Computed values

BaPd [P6_3/mmc]
functional: DFT (r2SCAN)
average QTAIM atomic volume of Ba: 30.2 Å³
average QTAIM atomic volume of Pd: 32.1 Å³